Computed values

When the gas-phase dissociation CH2=CMeCOOMe → CH3OCO + CH3CCH2 (parent molecule: methyl methacrylate) is calculated with ωB97M-V//ωB97X-D3(BJ) (remark: not checked against measurements), the BDE(0 K) is 4.38 eV.

We ran HSE06 on r2SCAN geometries on an O atom (bonded to 3 In and 1 Zn; 2.89 Å from the defect) at an O vacancy (charge +2; the missing O was bonded to 2 In and 2 Zn; nearest metals In at 2.4 Å, Zn at 2.4 Å, In at 2.4 Å, Zn at 2.5 Å and Zn at 3.2 Å) in amorphous InGaZnO4 (cooled at 270 K/ps) (remark: such values missed their lab check; a learned potential made the glass) and found that its ¹⁷O quadrupole coupling constant (C_Q) is 3.74 MHz.

We ran HISS on a stack of Al-doped HfO2/SiO2 on Si(001) (interface 1, the upper (001) face of Si against SiO2) (remark: one small model of the interface; the same calculation in HSE06 missed its lab check) and found that its height of the Si valence band maximum above that of amorphous SiO$_2$ is 4.11 eV and its conduction band offset, E$_C$(a-SiO$_2$) − E$_C$(Si) is 3.02 eV.

When the reaction Hf(NMe2)4 → C8H23HfN4* + H* (by C-H scission, on the surface's metal atoms; Hf(NMe2)4 = tetrakis(dimethylamido)hafnium) at a full inhibitor layer of aniline (bound by aniline → C6H6N* + ½ H2; 4.5 per nm²) on bare (100) face of TiN (supercell area 1.78 nm², p$_{gas}$ = 10 Pa) is calculated with transition-state theory on optB88-vdW//r2SCAN+rVV10 (remark: not checked against measurements; from a constrained structure, not a true saddle; its electronic state is in doubt; the final products' energy is unknown; with estimated vibrations), the log₁₀ of the net reaction rate per surface site (s⁻¹) at 150 °C, side reactions ignored is -37.5, the log₁₀ of the net reaction rate per surface site (s⁻¹) at 250 °C, side reactions ignored is -31.7 and the log₁₀ of the net reaction rate per surface site (s⁻¹) at 350 °C, side reactions ignored is -27.8.

We ran DFT-r2SCAN on an O atom (bonded to 1 In and 3 Zn; 3.92 Å from the defect) at interstitial H (charge -1; as H on metal; nearest metals Zn at 1.6 Å, Zn at 1.9 Å, Zn at 2.4 Å, Zn at 2.4 Å and Zn at 2.9 Å) in amorphous In-Zn oxide (In:Zn = 1:5) (remark: such values missed their lab check; a learned potential made the glass; usually not the lowest form at this charge; the sign means little, as η is near 1) and found that its ¹⁷O quadrupole coupling constant (C_Q) is 1.35 MHz and its quadrupolar asymmetry parameter η$_Q$ is 0.97.

We ran r2SCAN + spin-orbit coupling on Ga$_2$IrLi (Fm$\bar{3}$m, #225) (remark: not checked against measurements) and found that its (ħω_p)² is 50.8 eV².

When the reaction MoH2Cp2* + H* → MoH2(Cp)* + CpH* on Mo(110) precovered with 11.4 H per nm² (slab area 1.75 × 10⁻¹⁴ cm² per cell) is calculated with harmonic transition-state theory on optB88-vdW//rev-vdW-DF2 (remark: the same calculation in rev-vdW-DF2 missed its lab check on clean surfaces' barriers; an adsorbed state may be short-lived; the barrier may be far too high, as the path may not begin at the reactant's lowest pose; the barrier may be too low, as DFT didn't follow the whole path; DFT didn't follow the whole path; may be too fast, as any rise to the separated fragments isn't counted), the log10 of the forward rate constant in s⁻¹ at 200 °C, per site at unit coverages is -5.3, the log10 of the forward rate constant in s⁻¹ at 300 °C, per site at unit coverages is -2.1 and the log10 of the forward rate constant in s⁻¹ at 400 °C, per site at unit coverages is 0.2.

When interstitial H in amorphous In-Ga-Zn-O with an In:Ga:Zn atomic ratio of 10:1:1 (structure 7, 177 atoms per cell) is calculated with HSE06 + transition-state theory with r2SCAN prefactors (remark: a learned potential made the glass; the activation energy is too high, to judge by measurements), the log10(D [cm²/s]) (q = +1, T = 100 °C) is -18.4, the log10(D [cm²/s]) (q = +1, T = 200 °C) is -14.5, the log10(D [cm²/s]) (q = +1, T = 300 °C) is -12.1 and the log10(D [cm²/s]) (q = +1, T = 400 °C) is -10.4.

We ran RPBE//rev-vdW-DF2 on the WCl$_5$* + Si* → WCl$_4$* + SiCl* step on the (110) surface of W (remark: this method puts whole depositions too far uphill) and found that its ΔE of reaction with adsorbates at infinite separation is -0.41 eV.

When a random hcp Ru0.5Re0.5 alloy is calculated with DFT-r2SCAN, the average net Bader charge of Ru is -0.16 e and the average net Bader charge of Re is 0.16 e.

We ran r2SCAN+rVV10 on ZnCl$_2$ precursor or reactant on an unpassivated β-Ga$_2$O$_3$(010) surface (adsorbed as the whole molecule, 0.73 per square nanometre) (remark: the surface is metastable, as it has a lower form; at best metastable, as a reacted form is lower in r2SCAN+rVV10) and found that its net Bader charge of the adsorbate is 0.07 e and its E$_{vac}$(after adsorption) − E$_{vac}$(before adsorption) is -0.01 eV.

When the reaction ZrCl2* + F* + SiCl4(g) → ZrCl3* + SiFCl3(g) at the added Zr atom (originally bonded to 6 F) on β-ZrF$_4$(100) with one added ZrF$_4$ unit (periodic surface cell, 1.54 nm² in area) is calculated with ωB97M-V//r2SCAN+rVV10 (remark: not checked against measurements), the ΔE$_{uptake}$ of the ligand is -0.23 eV.

We ran transition-state theory on optB88-vdW//r2SCAN+rVV10 on the reaction HfCl4 → HfCl3* + Cl* on clean (111) surface of platinum (supercell area 1.07 nm², p$_{gas}$ = 10 Pa) (remark: r2SCAN+rVV10 missed its lab check on sticking probabilities; its electronic state is in doubt) and found that its Arrhenius activation energy of the reaction from the adsorbed state at 250 °C is 0.29 eV, its log10 of the surface reaction rate constant relative to the adsorbed state, k in s⁻¹, T = 250 °C is 10.2, its log10 of the reverse rate constant in s⁻¹ at 250 °C is 9.8 and its log10 of the gross forward rate per site in s⁻¹ at 250 °C, not corrected for the reverse reaction is 4.1.

We ran optB88-vdW//rev-vdW-DF2 on splitting of chemisorbed CH$_3$C(CH$_2$)NCH into adsorbed CH$_2$C(CH$_2$)NCH and a hydrogen adatom on Si-terminated CoSi$_2$(111) (remark: not checked against measurements) and found that its ΔE of reaction with adsorbates at infinite separation is 0.17 eV.

When the reaction SiCl2(g) + H* → SiHCl2* (insertion in a surface bond) at a surface Si atom on H-covered Si0.75Ge0.25(001)-2×1, strained to the lattice of Si (−1.0%) (2.36 nm² cell) is calculated with transition-state theory on ωB97M-V//r2SCAN+rVV10 (remark: not checked against measurements; one random arrangement of the alloy), the log10 of the number of barrier crossings per second per free site from the gas at 1 Torr, 400 °C is -1.3, the log10 of the number of barrier crossings per second per free site from the gas at 1 Torr, 600 °C is -0.6, the log10 of the number of barrier crossings per second per free site from the gas at 1 Torr, 800 °C is -0.2, the log10 of the number of barrier crossings per second per free site from the gas at 1 Torr, 1000 °C is 0.2, the base-10 logarithm of the rate constant (s⁻¹) at 400 °C, with the adsorbed state as the initial state is 6.1 and the base-10 logarithm of the rate constant (s⁻¹) at 600 °C, with the adsorbed state as the initial state is 7.5.

When an In atom (with a share of the trapped electrons; neighbours O at 2.13, 2.14, 2.18 and 2.49 Å; nearest metal In at 2.82 Å; 5.17 Å from the defect) at interstitial H (charge -1; as a hydroxyl; nearest metals In at 2.4 Å, Zn at 2.5 Å, In at 2.5 Å, In at 2.8 Å and In at 2.9 Å) in amorphous In-Ga-Zn oxide (In:Ga:Zn = 4:1:1) is calculated with HSE06 ΔSCF on r2SCAN geometries (remark: not checked against measurements; a learned potential made the glass; metals trap two of the electrons, and in HSE06 such forms are almost never as stable as charge +1; includes a lasting rearrangement of the glass; without the cell's charged background, about 0.2 eV higher per unit of positive charge), the E$_B$(In 3d) − ⟨E$_B$(In 3d, defect-free film)⟩ is -0.37 eV.

We ran transition-state theory on rev-vdW-DF2//r2SCAN+rVV10 on the etch step (*O)2SiF2 + H2O(g) → (*O)SiF2(OH) + *OH (H2O breaking the Si-O back bond) on α-quartz SiO$_2$(0001) at a coverage of 9.7 F nm⁻² (simulation box with 1.44 nm² in-plane area) (remark: r2SCAN+rVV10 missed its lab check on barriers; a higher saddle may lie on the way) and found that its decadic logarithm of the barrier-crossing frequency per vacant site in s⁻¹ from the gas at 1 Torr and 25 °C is -10.9, its decadic logarithm of the barrier-crossing frequency per vacant site in s⁻¹ from the gas at 1 Torr and 250 °C is -5.4, its decadic logarithm of the barrier-crossing frequency per vacant site in s⁻¹ from the gas at 1 Torr and 600 °C is -2.4, its log10 of the forward rate constant (s⁻¹) at 25 °C, starting from the adsorbed reactant is -5.1 and its log10 of the forward rate constant (s⁻¹) at 250 °C, starting from the adsorbed reactant is 1.8.

When splitting of chemisorbed AlH$_2$Cl into adsorbed AlH$_2$ and a chlorine adatom on Al-terminated Al$_3$Ti(110) is calculated with harmonic transition-state theory on r2SCAN+rVV10//rev-vdW-DF2 (remark: the same calculation in rev-vdW-DF2 missed its lab check on barriers), the log10 k$_{fwd}$ (s⁻¹) at 200 °C is 8.7, the log10 k$_{fwd}$ (s⁻¹) at 300 °C is 9.4, the log10 k$_{fwd}$ (s⁻¹) at 400 °C is 10.0, the log10 of the reverse rate constant in s⁻¹ at 300 °C, per site at unit coverages is 12.1 and the common logarithm of the reaction probability per molecule striking the surface from the gas at 300 °C is 0.0.

We ran DFT-r2SCAN on an O atom (bonded to 3 Ga; 2.87 Å from the defect) at an O vacancy holding two H (charge 0; as two H on metals; the missing O was bonded to 2 In and 1 Ga; nearest metals Ga at 1.8 Å, In at 2.1 Å, In at 2.4 Å, Ga at 3.4 Å and Zn at 3.5 Å) in amorphous In-Ga-Zn oxide (In:Ga:Zn = 3:1:2) (remark: not checked against measurements; a learned potential made the glass; with the core hole its sign may differ) and found that its initial-state O 1s core-level shift (CLS) from the mean O binding energy in the defect-free film is 0.85 eV and its initial-state ΔBE(O 1s) vs. the same atom without the defect is 0.04 eV.

When the gas-phase dissociation Te(OH)(OMe) → Te(OH) + OCH3 is calculated with CCSD(T)//ωB97X-D3(BJ) (remark: not checked against measurements), the BDE(0 K) is 2.45 eV.

When the gas-phase dissociation PhNO2⁺ → Ph + NO2⁺ (parent molecule: nitrobenzene) is calculated with ωB97M-V//ωB97X-D3(BJ) (remark: not checked against measurements), the reaction energy for dissociation at 0 K is 3.05 eV.

We ran rev-vdW-DF2 on dissociation of adsorbed HN(CH$_3$)$_2$ into adsorbed N(CH$_3$)$_2$ and an adsorbed H atom on Si-terminated MnP-type RhSi(011) (axes b < a < c) and found that its transition-state N–H bond length for the bond being broken is 1.53 Å, its rigid-slab imaginary frequency at the first-order saddle point, given as a positive number is 908 cm-1, its net charge on the adsorbate at the saddle point (Bader partitioning) is -0.40 e and its ZPVE correction to the forward barrier height is -0.24 eV.

When the gas-phase silylation InCp + SiH4 → In(SiH3) + CpH is calculated with ωB97X-D3(BJ), the bond length r(In–C) (reactant 1, reacting bond) is 2.59 Å, the MBO(In–C) for the reacting bond in the first reactant is 1.35, the Hirshfeld charge q_In in reactant 1 is 0.23 e, the r(H-Si) for the reacting bond of reactant 2 is 1.48 Å and the H–Si Mayer bond order in the second reactant (reacting bond) is 0.96.

When Sb_Ge at the 30° Shockley partial in Ge (Fd$\bar{3}$m, #227) (Burgers vector 1/6⟨112⟩, line along ⟨110⟩, glide plane (111), core structure: glide set, with its core atoms paired along the line, one defect per 16.1 Å of line) is calculated with HSE06 on r2SCAN geometries (remark: not checked against measurements; an electronic state is unsure), the ground-state charge of the core-segregated defect with E$_F$ at the middle of the band gap is 1 e and the equilibrium charge state q in the bulk for E$_F$ = E$_{VBM}$ + E$_g$/2 is 1 e.